First-principles data

Within r2SCAN, the (010) surface plane of MgAl2Nb4O10 (No. 58) (remark: may be polar) is found to have a specific surface energy of 1.2 J m-2.
The (10-14) surface of Ca4LaBiTa2O12 (R3) was studied in r2SCAN, where its specific surface energy equals 1.0 J m-2.
The (10-12) surface of IrO3 (P6322) was studied in r2SCAN, where its specific surface energy equals 1.2 J m-2.
The (0001) surface plane of Pd2In2Ga (No. 164) was studied in r2SCAN, where its specific surface energy equals 1.0 J m-2.
Within r2SCAN, the (110) surface plane of WTc4Si3 (No. 140) is found to have a specific surface energy of 2.3 J m-2.
The (010) surface plane of Sr4Ta3VO12 (No. 12) was studied in r2SCAN, where its specific surface energy equals 1.3 J m-2.
The (102) surface plane of Ba2AgScO4 (No. 123) was studied in r2SCAN, where its specific surface energy equals 0.9 J m-2.
The (01-11) surface plane of Ba3LaAgMn2O9 (No. 150) was studied in r2SCAN, where its specific surface energy equals 0.9 J m-2.